formula  symmetry  theory  electron DOS mass m<sub>de</sub> [mₑ]  electron effective density of states (Nc) at 300 K [cm⁻³]  energy separation between the two lowest conduction bands [eV]  hole effective mass m<sub>p</sub>* [mₑ]  density-of-states mass m<sub>d</sub>* for holes [mₑ]  effective density of states in the valence band at 300 K [cm⁻³]
Sr<sub>3</sub>TeSe<sub>2</sub>  Immm  r²SCAN+rVV10  0.86  2e+19  0.50  0.59  0.66  1.3e+19